We ran PBEsol on Si diffusion along the Σ17 (530)[001] symmetric tilt grain boundary in bcc W (remark: the same calculation in r2SCAN missed its lab check) and found that its energy penalty for substitutional occupancy by Si relative to its most stable state there is 0.00 eV, its relative energy of the substitutional Si–vacancy pair on W sites, referenced to the most stable Si state there is 1.12 eV and its relative stability of the Si interstitial/interstitialcy (energy above the lowest-energy Si state there) is 0.03 eV.
We ran RPBE on silicon diffusion along the Σ11 (113)[11̄0] symmetric tilt grain boundary in face-centered cubic aluminum (remark: the same calculation in r2SCAN missed its lab check) and found that its energy penalty for substitutional occupancy by Si relative to its most stable state there is 0.00 eV, its relative energy of the substitutional Si–vacancy pair on Al sites, referenced to the most stable Si state there is 0.53 eV and its relative stability of the Si interstitial/interstitialcy (energy above the lowest-energy Si state there) is 0.90 eV.